Relaxed structures from a DFT study of randomly placed N atoms on Rh sites in RhSi (Pnma); 6.0 per 100 lattice sites, or 12% of the Rh sites

They can include metastable forms, forms that only their symmetry keeps from distorting, and reference structures, such as a clean host or a free molecule. Many lattices were held, and may come from another functional. Learned potentials proposed many of the starting structures, and made any amorphous part.

A periodic cell (12 N, 88 Rh and 100 Si atoms), relaxed in PBEsol with the lattice free:
200
Lattice="-5.5218 12.2086 -0.0051 -11.0418 -6.1008 -6.3829 -5.4968 -3.0463 12.7199" pbc="T T T"
Rh -11.015 -5.41 -5.172
Rh -13.8 0.774 -4.578
Rh -13.793 3.705 -4.577
Rh -13.79 -2.252 -4.471
Rh -13.747 6.891 -4.484
N -11.601 3.773 -4.13
Si -11.921 -3.646 -3.949
N -10.675 -2.337 -3.84
Si -11.986 8.543 -3.694
Si -11.888 -0.98 -3.63
Si -12.086 5.374 -3.552
Si -12.069 2.16 -3.534
Si -17.544 5.406 -3.539
Si -10.012 -5.234 -2.929
Si -15.544 0.726 -2.895
Si -10.018 0.715 -2.853
Si -15.594 3.732 -2.862
Si -10.083 3.784 -2.936
Si -10.061 6.855 -2.867
Si -4.507 -2.281 -2.401
N -16.047 5.369 -2.312
N -11.33 -4.157 -2.249
Si -10.208 -2.644 -2.135
Rh -13.804 -0.673 -1.986
Rh -13.877 2.321 -1.955
Rh -8.247 8.385 -1.962
Rh -8.205 -3.827 -1.928
Rh -8.265 -0.789 -1.935
Rh -8.329 2.279 -1.917
Rh -8.334 5.318 -1.916
Rh -13.871 5.373 -1.902
Rh -16.663 2.177 -1.324
Rh -11.096 2.296 -1.284
Rh -5.562 2.288 -1.305
Rh -5.578 5.217 -1.273
Rh -11.09 5.278 -1.299
Rh -11.062 -0.68 -1.201
Rh -5.51 -0.58 -1.189
Rh -11 8.208 -1.18
Si -12.316 -5.053 -0.962
N -13.403 -3.697 -0.798
Si -7.196 6.889 -0.459
Si -7.167 9.921 -0.482
Si -7.166 -2.291 -0.411
Si -12.78 -2.142 -0.361
Si -12.851 0.82 -0.373
Si -7.296 0.769 -0.352
Si -1.765 0.821 -0.369
Si -12.844 3.819 -0.376
Si -7.305 3.785 -0.348
Si -12.787 6.84 -0.331
Si -14.793 -3.86 0.247
Si -4.005 8.308 0.173
Si -9.309 -3.838 0.287
Si -14.882 -0.767 0.296
Si -3.747 -0.715 0.348
Si -14.948 2.321 0.335
Si -9.354 2.26 0.343
Si -3.79 2.33 0.335
Si -9.311 5.335 0.325
Si -3.802 5.313 0.313
Si -14.934 5.383 0.337
Si -9.263 -0.779 0.352
Si -9.223 8.372 0.363
N -18.811 3.862 0.702
Rh -11.019 -5.286 1.106
Rh -16.528 -2.365 1.224
Rh -10.989 -2.276 1.229
Rh -16.839 0.819 1.232
Rh -16.748 3.851 1.227
Rh -5.534 6.79 1.239
Rh -5.491 9.876 1.222
Rh -5.44 -2.265 1.259
Rh -11.099 0.769 1.304
Rh -5.509 0.854 1.311
Rh -11.083 3.808 1.294
Rh -5.539 3.821 1.292
Rh -11.009 6.797 1.314
Rh -13.92 0.773 1.84
Rh -8.203 -2.315 1.883
Rh -13.76 -2.209 1.903
Rh -8.285 0.77 1.903
Rh -2.735 0.814 1.869
Rh -13.883 3.822 1.861
Rh -8.318 3.782 1.877
Rh -8.258 6.843 1.931
Rh -13.77 6.872 1.917
Rh -8.209 9.952 1.892
Rh -13.788 -5.209 1.953
Si -17.52 -0.83 2.732
Si -17.634 5.45 2.749
Si -12.045 -3.802 2.79
Si -6.486 -0.725 2.824
Si -17.623 2.322 2.843
Si -12.132 2.289 2.83
Si -6.579 5.284 2.847
Si -11.987 8.399 2.822
Si -6.588 8.368 2.803
Si -12.039 -0.764 2.887
Si -6.574 2.312 2.865
Si -12.09 5.347 2.86
Si -10.033 -5.382 3.495
Si -15.503 -5.334 3.516
Si -9.992 -2.394 3.507
Si -15.505 -2.288 3.492
Si -4.436 -2.192 3.508
Si -15.632 0.779 3.497
Si -10.075 0.824 3.536
Si -15.605 3.833 3.479
Si -10.092 3.823 3.54
Si -4.446 0.909 3.56
Si -4.419 3.775 3.602
Si -10.019 6.797 3.554
N -10.525 -0.804 4.1
Rh -13.818 -6.872 4.409
Rh -19.136 -0.786 4.351
Rh -13.814 -0.712 4.444
Rh -2.729 -0.57 4.354
Rh -19.331 2.335 4.387
Rh -13.864 2.275 4.44
Rh -8.346 5.212 4.424
Rh -13.79 -3.768 4.457
Rh -8.237 -3.819 4.465
Rh -8.283 -0.754 4.466
Rh -8.377 2.256 4.473
Rh -13.837 5.313 4.454
Rh -10.906 8.442 5.037
Rh -16.572 -6.818 5.076
Rh -11.054 -3.925 5.086
Rh -16.557 -3.809 5.079
Rh -16.535 -0.779 5.096
Rh -5.474 -0.723 5.086
Rh -16.597 2.311 5.11
Rh -5.606 2.315 5.09
Rh -11.105 2.362 5.106
Rh -16.608 5.331 5.086
Rh -5.577 5.316 5.066
Rh -11.072 5.399 5.229
N -8.805 8.472 5.319
Si -7.461 9.733 5.307
Si -7.627 7.096 5.518
Si -12.688 -2.207 5.929
Si -18.248 -2.293 5.988
Si -7.198 -2.282 5.99
Si -18.238 0.74 5.959
Si -12.697 0.717 5.961
Si -7.239 0.752 6.018
Si -18.303 3.843 6.002
Si -12.801 3.809 6.035
Si -7.312 3.824 6.046
Si -12.749 -5.332 6.114
Si -12.789 6.863 6.086
Si -14.85 -6.879 6.689
Si -14.789 -3.764 6.666
Si -9.327 -3.725 6.659
Si -9.318 -0.759 6.672
Si -14.843 -0.72 6.736
Si -14.873 2.196 6.734
Si -20.28 2.272 6.71
Si -9.314 2.266 6.71
Si -14.878 5.306 6.683
Si -3.43 -0.781 6.777
Si -9.244 5.458 6.886
Si -9.026 8.644 7.139
N -8.263 6.98 7.246
Rh -16.526 -2.341 7.632
Rh -5.407 -2.266 7.619
Rh -11.004 -2.195 7.573
Rh -5.451 0.741 7.647
Rh -10.975 0.769 7.605
Rh -16.541 3.811 7.619
Rh -11.024 3.821 7.749
Rh -14.002 -5.314 8.216
Rh -13.756 -2.265 8.237
Rh -8.218 -2.276 8.241
Rh -13.803 3.754 8.235
Rh -14.11 6.89 8.189
Rh -13.761 0.748 8.253
Rh -8.221 0.729 8.252
Rh -8.262 3.741 8.273
N -10.847 -5.301 8.765
Si -12.209 5.54 8.872
N -11.004 6.804 8.91
Si -12.007 -3.918 9.016
Si -11.98 8.317 9.076
Si -12.045 -0.757 9.176
Si -6.503 -0.775 9.177
Si -6.52 2.241 9.186
Si -12.058 2.284 9.203
Si -9.997 -2.281 9.846
Si -4.376 -2.311 9.78
Si -9.992 0.747 9.866
Si -10.055 3.816 10.011
Si -10.03 6.859 10.331
Rh -8.231 -3.77 10.759
Rh -8.279 -0.719 10.8
Rh -8.282 2.289 10.817
N -10.147 5.267 11.131
Rh -11.018 8.575 11.495
Si -7.157 0.787 12.426

A periodic cell (12 N, 88 Rh and 100 Si atoms), relaxed in PBEsol with the lattice free:
200
Lattice="11.07 -0.0105 6.3491 5.5464 0.0266 -12.7182 0.0034 15.3063 -0.0308" pbc="T T T"
Rh 5.594 0.786 -11.487
Rh 5.596 3.826 -11.491
Rh 5.562 6.897 -11.472
Rh 5.626 9.972 -11.45
Rh 5.511 13.01 -11.466
Rh 8.381 0.808 -10.873
Rh 8.349 3.863 -10.886
Rh 8.38 9.909 -10.913
Rh 8.285 13.101 -10.873
Rh 8.34 6.849 -10.833
Si 10.104 2.331 -10.006
Si 10.131 8.237 -9.97
Si 10.087 11.506 -10
Si 4.452 14.56 -9.984
Si 4.582 2.321 -9.913
Si 4.544 5.36 -9.926
Si 4.582 8.417 -9.895
Si 4.571 11.503 -9.884
Si 10.101 14.576 -9.896
Si 6.617 0.674 -9.211
Si 6.661 3.881 -9.18
Si 6.609 9.976 -9.2
Si 6.614 13.127 -9.179
Si 6.631 6.857 -9.144
Si 12.184 6.903 -8.875
Rh 8.306 2.226 -8.374
Rh 8.328 8.439 -8.401
Rh 8.312 11.524 -8.445
Rh 11.669 14.667 -8.007
Rh 5.528 2.266 -7.659
Rh 11.093 2.316 -7.71
Rh 5.523 5.345 -7.688
Rh 11.072 5.277 -7.665
Rh 5.562 8.445 -7.651
Rh 5.571 11.514 -7.658
Rh 11.084 11.644 -7.711
Rh 5.397 14.598 -7.677
Rh 11.086 8.47 -7.587
N 14.326 2.164 -7.369
N 8.876 5.34 -7.376
Si 9.577 0.484 -7.297
N 13.743 14.582 -7.223
N 8.536 14.456 -7.127
Si 9.471 10.049 -7.044
Si 9.29 3.698 -6.792
Si 3.792 3.848 -6.768
Si 14.862 3.803 -6.788
Si 3.811 6.913 -6.779
Si 9.306 6.98 -6.795
Si 3.81 9.933 -6.774
Si 3.801 12.996 -6.802
Si 14.72 13.039 -6.82
Si 14.859 0.603 -6.685
Si 3.792 0.823 -6.702
Si 14.867 6.938 -6.748
Si 14.907 9.973 -6.704
Si 9.294 12.942 -6.735
Si 7.348 5.355 -6.173
Si 7.285 2.228 -6.105
Si 12.862 2.279 -6.124
Si 12.838 5.339 -6.053
Si 12.751 8.49 -5.956
Si 12.715 11.446 -6.011
Si 7.151 14.603 -6.042
Si 7.383 8.595 -5.941
Si 7.355 11.377 -5.916
Si 12.786 14.551 -5.685
N 8.461 9.996 -5.648
Rh 10.978 0.801 -5.182
Rh 5.544 3.904 -5.164
Rh 11.097 6.819 -5.155
Rh 11.091 3.736 -5.149
Rh 5.562 6.931 -5.146
Rh 5.492 9.903 -5.108
Rh 5.562 12.924 -5.122
Rh 11.036 13.062 -5.111
Rh 2.638 0.849 -4.582
Rh 8.276 3.784 -4.555
Rh 8.312 6.839 -4.552
Rh 13.878 3.848 -4.531
Rh 2.792 3.888 -4.526
Rh 2.744 6.923 -4.532
Rh 13.871 6.893 -4.528
Rh 2.733 9.901 -4.501
Rh 13.932 9.921 -4.514
Rh 2.807 12.976 -4.548
Rh 13.838 0.919 -4.394
Rh 13.801 12.848 -4.431
Rh 8.29 13.059 -4.427
Rh 8 0.802 -4.332
N 10.659 9.94 -4.079
N 5.797 0.78 -3.902
Si 4.603 2.173 -3.803
Si 9.938 8.41 -3.681
Si 4.666 14.645 -3.747
Si 9.936 2.277 -3.614
Si 10.016 5.305 -3.643
Si 4.484 5.414 -3.629
Si 4.472 8.417 -3.581
Si 4.486 11.421 -3.578
Si 9.921 11.454 -3.612
Si 9.955 14.606 -3.603
Si 6.608 9.947 -2.959
Si 12.092 9.897 -3.003
Si 12.042 0.834 -2.857
Si 6.486 3.906 -2.94
Si 12.1 3.861 -2.927
Si 6.54 6.943 -2.933
Si 12.056 6.914 -2.942
Si 6.529 12.938 -2.87
Si 12.005 12.969 -2.791
Si 6.56 0.794 -2.289
Rh 2.883 14.507 -2.069
Rh 2.794 2.309 -2.025
Rh 13.818 2.371 -1.957
Rh 8.237 2.521 -1.955
Rh 8.249 5.422 -1.991
Rh 13.793 5.385 -1.976
Rh 2.722 5.45 -1.981
Rh 8.234 8.42 -2.007
Rh 13.815 8.398 -1.98
Rh 2.716 11.424 -1.975
Rh 13.738 14.566 -2.009
Rh 2.71 8.392 -1.944
Rh 8.252 11.403 -1.887
Rh 13.829 11.395 -1.948
Rh 8.305 14.399 -1.841
Rh 11.017 5.403 -1.381
Rh 11.023 2.413 -1.338
Rh 5.477 5.473 -1.315
Rh 11.018 8.333 -1.331
Rh 5.475 8.417 -1.296
Rh 11.087 11.28 -1.327
Rh 5.502 11.372 -1.264
Rh 5.501 2.6 -1.211
Rh 5.575 14.314 -1.223
Rh 11.041 14.717 -1.22
Si 9.251 0.909 -0.556
Si 9.542 12.902 -0.569
Si 3.91 0.767 -0.519
Si 3.756 3.937 -0.43
Si 9.324 3.91 -0.375
Si 9.248 6.904 -0.399
Si 3.819 9.906 -0.387
Si 9.29 9.882 -0.366
Si 3.73 12.944 -0.446
Si 3.879 6.911 -0.287
Si 12.915 14.49 0.245
Si 1.787 2.291 0.263
Si 12.778 2.393 0.265
Si 7.184 5.309 0.255
Si 1.738 5.367 0.291
Si 12.812 5.405 0.257
Si 1.747 8.384 0.31
Si 12.781 8.42 0.26
Si 7.151 8.506 0.294
Si 12.853 11.405 0.282
Si 1.728 11.477 0.317
Si 1.813 14.551 0.272
Si 7.122 2.517 0.403
Si 7.355 14.56 0.432
Si 7.222 11.47 0.508
Rh 5.583 0.742 1.166
Rh 11.115 3.964 1.191
Rh 11.071 9.904 1.229
Rh 11.108 12.889 1.166
Rh 5.388 13.01 1.213
Rh 11.002 6.912 1.25
N 7.496 13.075 1.443
Si 10.35 15.036 1.383
Rh 8.39 1.029 1.724
Rh 8.102 6.884 1.793
Rh 8.335 3.956 1.851
Rh 8.27 9.837 1.876
N 11.534 0.813 2.148
N 5.066 3.958 2.191
N 5.896 6.917 2.232
N 5.051 9.812 2.162
Si 10.308 2.168 2.559
Si 4.659 5.59 2.634
Si 9.955 11.505 2.707
Si 10.051 5.367 2.796
Si 10.018 8.422 2.798
Si 6.935 12.967 3.2
Si 6.742 1.03 3.332
Si 6.479 9.945 3.441
Si 12.081 13.014 3.42
Si 6.602 3.799 3.462
Si 12.098 3.815 3.482
Si 12.053 6.902 3.491
Si 12.045 9.962 3.472
Si 12.183 0.634 3.769
Rh 8.313 5.364 4.415
Rh 8.298 8.444 4.442
Rh 8.257 11.341 4.356
Rh 11.036 2.225 5.002
Rh 11.036 5.324 5.026
Rh 11.043 8.455 5.044
Rh 11.006 11.511 5.008
Rh 11.142 14.4 5.13

A periodic cell (12 N, 88 Rh and 100 Si atoms), relaxed in PBEsol with the lattice free:
200
Lattice="5.5329 -9.1834 -6.3805 -11.0477 -9.176 0.0047 -5.5025 6.0988 -12.7001" pbc="T T T"
Rh -10.997 -11.443 -17.861
Rh -5.454 -8.424 -17.813
Rh -5.474 -5.336 -17.82
Rh -8.227 -11.482 -17.186
Rh -8.209 -8.49 -17.178
Rh -2.691 -5.347 -17.227
Rh -2.713 -2.39 -17.128
Si -6.417 -9.987 -16.28
Si -12.051 -9.948 -16.262
Si -6.498 -6.894 -16.312
Si -6.535 -3.828 -16.252
Si -12.039 -6.887 -16.183
Si -0.979 -3.831 -16.243
Si -9.984 -11.426 -15.562
Si -4.411 -8.339 -15.574
Si -4.421 -5.336 -15.602
Si -4.488 -2.327 -15.555
Si -9.943 -8.46 -15.529
Si -10.011 -5.416 -15.517
Si -4.505 0.752 -15.511
Si 0.831 -5.483 -15.388
N -0.466 -6.824 -15.087
Rh -8.147 -10.012 -14.672
Rh -8.223 -6.925 -14.68
Rh -8.302 -13.014 -14.633
Rh -13.81 -6.946 -14.565
Rh -2.57 -6.827 -14.601
Rh -8.296 -3.97 -14.581
Rh -2.764 -3.836 -14.605
Rh -2.768 -0.82 -14.619
Rh -11.002 -9.91 -13.962
Rh -5.237 -9.914 -14.037
Rh -11.007 -6.969 -13.956
Rh -5.415 -6.828 -14.007
Rh -11.049 -3.867 -13.997
Rh -5.534 -3.874 -14.034
Rh -0.024 -3.698 -14.015
Rh -5.535 -0.82 -14.015
Rh -5.538 2.264 -13.947
N -13.268 -3.85 -13.635
N -7.727 -0.785 -13.65
N -3.1 -9.954 -13.48
Si -1.793 -8.701 -13.469
Si -6.992 -8.451 -13.287
Si -7.153 -11.546 -13.13
Si -7.269 -2.405 -13.082
Si -12.771 -2.23 -13.063
Si -7.248 0.82 -13.063
Si -12.845 -8.467 -13.035
Si -12.784 -5.451 -13.019
Si -7.243 -5.472 -13.025
Si -1.697 -5.328 -13.046
Si -1.718 -2.277 -13.05
Si -9.296 -12.998 -12.427
Si 1.688 -6.89 -12.373
Si -3.755 -3.853 -12.382
Si -14.756 -3.788 -12.43
Si -9.206 -0.789 -12.368
Si -3.832 -0.818 -12.369
Si -9.297 2.297 -12.364
Si -9.168 -9.858 -12.254
Si -3.742 -6.881 -12.314
Si -9.284 -3.874 -12.319
Si -3.797 2.364 -12.337
Si -9.199 -7.108 -12.188
Si -3.902 -9.948 -11.925
N -8.057 -8.479 -11.916
Rh -0.057 -8.509 -11.616
Rh -5.505 -11.596 -11.456
Rh 0.045 -5.32 -11.533
Rh -5.476 -2.403 -11.488
Rh -10.985 -2.344 -11.464
Rh -5.488 3.946 -11.498
Rh -11.125 -8.429 -11.398
N -3.629 -8.343 -11.375
Rh -11.005 -5.444 -11.442
Rh -5.473 -5.363 -11.429
Rh 0.06 -2.254 -11.424
Rh -8.272 -14.501 -10.816
Rh -8.236 -11.56 -10.83
Rh -8.24 -5.375 -10.784
Rh -2.702 -5.282 -10.795
Rh -8.214 -2.311 -10.775
Rh -2.718 -2.3 -10.818
Rh -2.974 0.735 -10.838
Rh -8.215 0.781 -10.8
Rh -2.775 -11.631 -10.736
Rh -13.833 -5.336 -10.735
Si -6.28 2.038 -10.469
N -5.033 0.712 -10.34
Si -6.737 -16.123 -10.137
Si -6.3 -0.631 -10.097
Si -1.131 -9.89 -10.002
N -5.83 -8.445 -9.99
Si -1.03 -6.954 -9.963
Si -6.524 -13.11 -9.866
Si -6.608 -9.998 -9.903
Si -12.15 -6.914 -9.891
Si -12.034 -3.86 -9.871
Si -6.553 -3.832 -9.887
Si -0.976 -3.833 -9.886
Si -1.069 -0.762 -9.882
Si -6.594 -6.882 -9.831
Si -4.08 -8.305 -9.679
Si -9.971 -8.455 -9.259
Si -10.001 -11.426 -9.212
Si 1.031 -8.445 -9.224
Si -10.087 -5.517 -9.185
Si -4.523 -5.42 -9.199
Si 1.079 -5.348 -9.166
Si -4.492 -2.354 -9.228
Si -9.969 -2.342 -9.195
Si -4.526 -11.423 -9.142
Si -4.596 -14.689 -9.017
N -5.725 -16.066 -8.759
N 0.391 -6.894 -8.801
N -10.584 -3.904 -8.605
Si -4.768 1.006 -8.559
Rh -8.33 -9.93 -8.262
Rh -2.819 -9.836 -8.323
Rh -2.838 -6.894 -8.29
Rh -2.784 -3.863 -8.251
Rh -2.808 -0.83 -8.257
Rh -2.81 -13.009 -8.221
Rh -8.307 -12.928 -8.243
Rh -8.361 -6.915 -8.234
Rh -8.349 -3.957 -8.219
Rh -2.837 2.296 -8.238
Rh -11.085 -9.965 -7.653
Rh -0.056 -10.004 -7.707
Rh -5.596 -3.878 -7.675
Rh -0.009 -3.752 -7.655
Rh -5.558 -12.95 -7.638
Rh -5.583 -9.904 -7.591
Rh -11.112 -7.042 -7.642
Rh -5.577 -0.969 -7.649
Rh -5.608 -6.833 -7.54
N 2.946 -6.844 -7.157
Si -1.758 -11.453 -6.753
Si 3.782 -8.361 -6.802
Si -1.646 -8.329 -6.806
Si -1.625 -5.421 -6.796
Si -12.697 -5.335 -6.811
Si -7.489 -2.228 -6.813
Si -7.249 -14.524 -6.748
Si -1.718 -14.505 -6.702
Si -7.237 -11.42 -6.689
Si -7.273 -8.407 -6.652
Si -1.735 -2.308 -6.71
Si -1.799 0.721 -6.737
Si -7.277 -5.394 -6.627
Si -3.845 -16.057 -6.108
Si 1.737 -9.897 -6.083
Si -3.772 -13.015 -5.995
Si -9.304 -9.909 -5.963
Si -3.784 -9.881 -6.021
Si -9.374 -6.924 -5.982
Si -3.751 -6.878 -5.993
Si -9.343 -3.892 -5.977
Si -3.796 -3.843 -6.035
Si 1.769 -3.809 -6.024
Si -3.842 -0.832 -6.036
Si 1.756 -6.854 -5.843
Rh 0.041 -8.393 -5.173
Rh -11.05 -5.381 -5.165
Rh -5.487 -14.522 -5.12
Rh -5.486 -11.504 -5.06
Rh -11.066 -8.471 -5.139
Rh -5.473 -8.392 -5.073
Rh 0.054 -5.296 -5.146
Rh -5.576 -2.34 -5.111
Rh 0.031 -2.279 -5.052
Rh -5.488 -5.31 -5.041
Rh -2.74 -11.422 -4.496
Rh -2.761 -2.315 -4.484
Rh -2.795 0.657 -4.47
Rh -8.238 -11.436 -4.398
Rh -2.703 -8.401 -4.413
Rh -8.299 -5.439 -4.391
Rh -2.699 -5.329 -4.43
Rh 2.79 -5.264 -4.386
Rh -8.28 -8.381 -4.341
Si -1.018 -6.854 -3.594
Si -6.541 -9.913 -3.531
Si -6.492 -6.897 -3.493
Si -6.568 -3.88 -3.493
Si -1.01 -3.798 -3.516
Si -1.001 -0.743 -3.49
Si -4.561 -2.302 -2.885
Si -4.406 -8.383 -2.75
Si -4.38 -5.402 -2.762
Si 1.137 -2.2 -2.736
Si -10.063 -8.23 -2.582
Rh -8.248 -6.786 -1.859
Rh -2.794 -3.744 -1.916
Rh -2.83 -0.779 -1.915
Rh -5.471 -6.868 -1.27
Rh -5.556 -3.832 -1.291
Rh -0.03 -0.76 -1.282
Si -1.757 -2.258 -0.375
